gallium nitride (GaN), vacancy-Fe pair (VGa–FeGa), total magnetic moment 3 μB for q = +1 and 2 μB for q = 0
functional: HSE
remark: the spin is unsure; may be a broken-symmetry spin state
trap level Et − Ev (0/+): 0.73 eV
trap depth Ec − Et (0/+): 2.48 eV

β-Ga2O3, vacancy-Zr pair (VGa–ZrGa), Ga sites with 4 O ligands, mean bond length 1.84 Å, and 4 O ligands, mean bond length 1.84 Å, net spin moment 1 μB when the charge is +1 and 2 μB when it is 0, metastable geometry at charge +1
functional: HISS
remark: it has rearranged away from the named sites; one charge is never the lowest (negative U); may be a broken-symmetry spin state; its two charges lie on unlike sites; this method missed its lab check
trap level Et − Ev (0/+): 0.83 eV
trap depth Ec − Et (0/+): 4.56 eV

extra rhodium atom in sp² amorphous BN, averaged over the lowest-energy site in each cell
functional: PBEsol on r2SCAN geometries
remark: not checked against measurements; the glass is a bond-switching model; the guest binds to a flaw of the glass in some cells; inside a band
trap level Et − Ev (+/2+): -0.68 eV

monoclinic HfO2, Sr-N pair (SrHf–NO), most stable geometry for each charge state
functional: DD-r2SCAN
remark: not checked against measurements
trap level Et − Ev (2+/3+): 1.29 eV
linear pressure coefficient of ε(+3/+2) − E_VBM: -8 meV/GPa
pressure coefficient of the (+3/+2) transition level relative to the conduction band, as depth below the CBM: 16 meV/GPa

Ni atom dissolved interstitially in amorphous Zn2SiO4, averaged over the lowest-energy site in each cell
functional: r2SCAN+rVV10 on r2SCAN geometries
remark: not checked against measurements; a learned potential made the glass; charge or spin leaves the guest in some cells
trap level Et − Ev (0/+): 2.32 eV

single La interstitial in low-density amorphous SiO2, averaged over the lowest-energy site in each cell
functional: r2SCAN+rVV10 on r2SCAN geometries
remark: not checked against measurements; the glass is a bond-switching model
trap level Et − Ev (+/2+): 1.99 eV
trap level Et − Ev (0/+): 4.92 eV

Co atom dissolved interstitially in amorphous MgAl2O4, averaged over the lowest-energy site in each cell
functional: PBEsol on r2SCAN geometries
remark: not checked against measurements; a learned potential made the glass
trap level Et − Ev (2+/3+): 0.00 eV
trap level Et − Ev (+/2+): 1.61 eV

Pd adatom on freestanding monolayer 1T-SnSe2
functional: rev-vdW-DF2
remark: depends on the cell's size; the adatom has sunk in, nearly as a split interstitial; such values missed their lab check
trap level Et − Ev (+/2+): -0.56 eV
trap depth Ec − Et (+/2+): 1.27 eV
absolute (+2/+1) transition level (vacuum level = 0): -6.73 eV

extra Rh in BPSG doped at 3 B and 2 P per 14 Si, averaged over the lowest-energy site in each cell
functional: r²SCAN
remark: not checked against measurements; the glass is a bond-switching model
trap level Et − Ev (+/2+): 0.60 eV
trap level Et − Ev (0/+): 3.22 eV
trap level Et − Ev (-/0): 3.68 eV

Ti interstitial within a freestanding 2H-MoSe2 monolayer
functional: HSE
remark: the same atoms are lower as another defect; a charge is only barely stable; such values missed their lab check
trap level Et − Ev (0/+): 0.11 eV
trap depth Ec − Et (0/+): 1.87 eV
absolute (+1/0) transition level (vacuum level = 0): -5.62 eV

aluminum arsenide (AlAs), vacancy-Si pair (VAl–SiAl), most stable geometry for each charge state
functional: HSE
remark: the spin is unsure; not checked against measurements
trap level Et − Ev (-/0): 0.79 eV
linear pressure coefficient of ε(0/-1) − E_VBM: -15 meV/GPa
pressure coefficient of the (0/-1) transition level relative to the conduction band, as depth below the CBM: -7 meV/GPa

interstitial Ni in amorphous SiBCN containing 8% H, averaged over the lowest-energy site in each cell
functional: HSE06 on r2SCAN geometries
remark: not checked against measurements; the glass is a bond-switching model; the guest binds to a flaw of the glass in some cells
trap level Et − Ev (-/0): 2.50 eV

Si replacing one Sn atom in isolated 1L puckered SnS
functional: r2SCAN+rVV10 + SOC
remark: the same atoms are lower as another defect; such values missed their lab check
trap level Et − Ev (+/2+): -0.20 eV
trap depth Ec − Et (+/2+): 1.99 eV
absolute (+2/+1) transition level (vacuum level = 0): -5.17 eV
trap level Et − Ev (0/+): 0.40 eV
trap depth Ec − Et (0/+): 1.39 eV
absolute (+1/0) transition level (vacuum level = 0): -4.56 eV

Ni atom dissolved interstitially in amorphous Zr2Al2O7, averaged over the lowest-energy site in each cell
functional: PBEsol on r2SCAN geometries
remark: not checked against measurements; a learned potential made the glass; charge or spin leaves the guest in some cells
trap level Et − Ev (0/+): 2.75 eV
trap level Et − Ev (-/0): 3.37 eV

bixbyite In2O3 (Ia-3, no. 206), C substitutional on O (CO), total magnetic moment 0 μB for q = +6 and 1 μB for q = +5
functional: r²SCAN
remark: it has rearranged away from the named sites; one charge is never the lowest (negative U); an unsure charge correction; this method missed its lab check
trap level Et − Ev (5+/6+): 0.62 eV
trap depth Ec − Et (5+/6+): 1.05 eV

interstitial Au in organosilicate glass (SiCOH) with a methyl-to-Si ratio of 1, averaged over the lowest-energy site in each cell
functional: DD-PBE0 on r2SCAN geometries
remark: not checked against measurements; the glass is a bond-switching model
trap level Et − Ev (-/0): 5.38 eV

ceria (CeO2), Sc substitutional on Ce (ScCe), total magnetic moment 2 μB for q = +1 and 1 μB for q = 0
functional: r²SCAN
remark: the same atoms are lower as another defect; the host itself traps this carrier about as well; this method missed its lab check
trap level Et − Ev (0/+): 0.18 eV
trap depth Ec − Et (0/+): 2.06 eV

Si, Ni-Se pair (Ni_i–Se_Si), total magnetic moment 0 μB for q = +2 and 1 μB for q = +1
functional: DD-r2SCAN
trap level Et − Ev (+/2+): 0.39 eV
trap depth Ec − Et (+/2+): 0.76 eV

Ge4Se3S (P-1, no. 2), H substitutional on Se (HSe), alloy with ordered site occupancy, 2i crystallographic site with 3 adjacent germanium atoms, 2.57 Å away on average
functional: r2SCAN+rVV10 with HSE06 band edges
remark: this method missed its lab check
trap level Et − Ev (-/+): 0.56 eV
trap depth Ec − Et (-/+): 0.90 eV

rutile GeO2, Os substitutional on Ge (OsGe), total magnetic moment 0 μB for q = +2 and 1 μB for q = +1
functional: DD-r2SCAN
remark: a lower electronic state was found
trap level Et − Ev (+/2+): 1.16 eV
trap depth Ec − Et (+/2+): 3.84 eV

4H-SiC (P6_3mc, no. 186), Si-Ge pair (SiC–GeSi), at the h site of Si and the k site of C, spin moment 1 μB in charge state +1 and 0 μB in charge state 0
functional: HISS
remark: the same atoms are lower as another defect; this method missed its lab check
trap level Et − Ev (0/+): 0.44 eV
trap depth Ec − Et (0/+): 3.24 eV

magnesium zinc selenide (MgZn3Se4) (P-43m, no. 215), Ir substitutional on Mg (IrMg), atomically ordered alloy
functional: HSE
remark: spin-orbit coupling matters here, and is left out; less sure for a partly filled d or f shell; a charge may not be stable; the host's gap may be too narrow
trap level Et − Ev (+/2+): 0.29 eV
trap depth Ec − Et (+/2+): 2.35 eV

HfSiO4 (I4_1/amd, no. 141), vacancy-Al pair (VO–AlSi), most stable geometry for each charge state
functional: DD-r2SCAN
remark: not checked against measurements
trap level Et − Ev (0/+): 4.62 eV
linear pressure coefficient of ε(+1/0) − E_VBM: -10 meV/GPa
pressure coefficient of the (+1/0) transition level relative to the conduction band, as depth below the CBM: 35 meV/GPa

wurtzite BeO (P6_3mc, no. 186), F substitutional on O (FO), total magnetic moment 1 μB for q = 0 and 0 μB for q = -1
functional: r²SCAN
remark: one charge is never the lowest (negative U); this method missed its lab check
trap level Et − Ev (-/0): 6.70 eV
trap depth Ec − Et (-/0): 1.86 eV